Computed values

When VGeSn (Fdd2) is calculated with r²SCAN, the total magnetic moment per atom is 0.32 μ_B/atom.

When In$_{4}$GaAlP$_{6}$ (P3m1) is calculated with revTPSS (remark: doubtful: it includes the strain energy of another functional's geometry), the enthalpy of formation is -0.23 eV/atom.

When Mo2Co (Fm-3m) is calculated with SevenNet-0 (machine-learned potential), the minimum optical phonon frequency ω$_{min}$ at the Γ point (imaginary modes negative) is -64.90 1/cm.

We ran PBEsol on Na$_{3}$TaNb$_{2}$O$_{9}$ (Cmmm) (remark: doubtful) and found that its hole effective mass m$_{h}$* harmonically averaged over directions is 1.600 m0.

We ran PBE on LaZr$_{3}$Si$_{4}$ (Pm) and found that its computed bandgap is 0.00 eV.

When cubic cadmium monosulfide (F-43m) ((111) in-plane biaxial strain of +1.5%) is calculated with PBE (remark: doubtful), the mean electronic dielectric constant ε$_{∞}$ is 6.445 and the polarization-averaged long-wavelength refractive index is 2.539. In experiments on unstrained CdS (hawleyite, F-43m), the refractive index is 2.5 (at 589 nm). In experiments on unstrained CdS (zincblende, F-43m), the electronic permittivity is 5.27.

When Cu$_{6}$GaBi (Pmm2) is calculated with PET-OMat-S (machine-learned potential), the mean atomic volume is 14.5 A^3/atom.

When Cs$_{2}$HgS (Fm-3m) is calculated with r²SCAN, the bulk elastic modulus is 17 GPa.

When TaMoCN (P3m1) is calculated with r²SCAN, the density of states within about 0.4 eV of the Fermi energy is 0.302 states/eV per atom.

When iron monoselenide (FeSe) (Cmme) is calculated with LAK, the total magnetic moment per atom is 0.00 μ_B/atom.

When TaV2NbSi4 (Pmmm) (at 8 GPa) is calculated with PBE, the density of states within about 0.2 eV of the Fermi energy is 0.616 states/eV per atom.

When ordered Ga$_{0.75}$Al$_{0.25}$Sb (Cc) is calculated with SCAN (remark: doubtful: it includes the strain energy of another functional's geometry), the configurational energy relative to the ordered Cm structure containing 42% unlike pairs is 0.013 meV per atom.

When zinc metasilicate (ZnSiO$_{3}$) (Pbcm) is calculated with PBEsol0, the computed bandgap is 6.10 eV.

When marcasite-type ruthenium diantimonide ((001) in-plane biaxial strain of -1.2%) is calculated with PBE (remark: without LO-TO splitting), the highest Γ-point phonon frequency is 247 1/cm.

We ran PET-OMAD-S (machine-learned potential) on half-Heusler YNiBi (F-43m) (+3% biaxial strain in the (001) plane, other dimensions held) and found that its minimum optical phonon frequency ω$_{min}$ at the Γ point (imaginary modes negative) is 127.5 1/cm.

When Cr$_{3}$Ta$_{3}$C$_{4}$ (P-3m1) (at p = 5 GPa) is calculated with PET-OMat-S (machine-learned potential), the mean atomic volume is 11.4 A^3/atom.

When In2GaAlN4 (P3m1) (P3m1 order with 10% unlike pairs) is calculated with PET-OMat-S (machine-learned potential), the mean atomic volume is 13.6 A^3/atom.

We ran PBE on Li$_{2}$MgMn$_{3}$O$_{8}$ (R-3m) ((0001) in-plane biaxial strain of -1.6%) and found that its unit cell dimension a is 5.683 Å, its c lattice constant is 14.79 Å, its theoretical density is 3.987 g/cm³, its average nearest-neighbour interatomic distance is 1.916 Å, its minimum first-shell distance around Mg is 2.059 Å and its first-shell Mg bond distance (max.) is 2.059 Å.

We ran GFN1-xTB (tight binding) on InGaAlAs$_{3}$ (Cm) (remark: without LO-TO splitting) and found that its highest Γ-point phonon frequency is 358 1/cm.

We ran PBE on Hf2TiVSi4 (Pmm2) and found that its computed bandgap is 0.00 eV.

When HfTiSi$_{3}$Ge (Cm) is calculated with r²SCAN, the enthalpy of formation is -0.50 eV/atom.

When TaMoS$_{2}$Se$_{2}$ (P3m1) ((0001) in-plane biaxial strain of +3%) is calculated with rev-vdW-DF2, the energy difference ΔE with respect to the unstrained lattice is 25.31 meV per atom and the mean biaxial stress (tension positive) is 6.399 GPa.

When Y2Al2GeSi (C2/m) (+1.5% biaxial strain in the (100) plane) is calculated with PBE, the unit cell dimension a is 15.56 Å, the length of lattice vector b is 4.096 Å, the c lattice constant is 10.55 Å, the theoretical density is 4.465 g/cm³, the average nearest-neighbour interatomic distance is 2.801 Å and the minimum first-shell distance around Si is 2.694 Å.

When ordered Sc$_{0.5}$Ga$_{0.5}$N (P3m1) ((11-20) in-plane biaxial strain of +4.5%) is calculated with PBEsol, the computed bandgap is 1.74 eV.

We ran PET-OMat-S (machine-learned potential) on Fe$_{5}$Mn$_{3}$Pt$_{2}$ (R-3m) and found that its minimum optical phonon frequency ω$_{min}$ at the Γ point (imaginary modes negative) is 80.09 1/cm.

When ScInN2 (C2/m) is calculated with LDA, the unit cell dimension a is 13.99 Å, the length of lattice vector b is 3.223 Å, the c lattice constant is 6.352 Å, the theoretical density is 6.721 g/cm³, the average nearest-neighbour interatomic distance is 2.229 Å and the cell angle beta (conventional cell) is 103.6 °.

We ran PBE+D3(BJ) on CuAlF2Cl2 (P4mm) and found that its unit cell dimension a is 3.566 Å, its c lattice constant is 8.025 Å, its theoretical density is 3.245 g/cm³ and its average nearest-neighbour interatomic distance is 1.979 Å.

We ran r²SCAN on BaCaTi$_{2}$O$_{6}$ (I-42m) ((100) in-plane biaxial strain of +3.6%) and found that its energy difference ΔE with respect to the unstrained lattice is 34.40 meV per atom and its mean biaxial stress (tension positive) is 11.94 GPa.

We ran rVV10 on Sn$_{2}$WMoS$_{8}$ (Pmm2) ((100) in-plane biaxial strain of -3%) and found that its density of states within about 0.4 eV of the Fermi energy is 0.350 states/eV per atom, its energy difference ΔE with respect to the unstrained lattice is 10.82 meV per atom and its mean biaxial stress (tension positive) is -2.997 GPa.

When Hf$_{3}$NbC$_{2}$N$_{2}$ (Cm) (under uniaxial strain of -4.5% in the [001] direction) is calculated with PBE, the density of states within about 0.2 eV of the Fermi energy is 0.287 states/eV per atom, the energy difference ΔE with respect to the unstrained lattice is 33.28 meV per atom and the tension-positive uniaxial stress is -20.14 GPa.

We ran LDA on ordered Ga$_{0.5}$Al$_{0.5}$Sb (P-4m2) (under uniaxial strain of +3% in the [110] direction) and found that its energy difference ΔE with respect to the unstrained lattice is 5.020 meV per atom and its tension-positive uniaxial stress is 1.955 GPa.

We ran AM05 on Co$_{3}$Au$_{3}$PdZn (P4mm) and found that its total magnetic moment per atom is 0.68 μ_B/atom.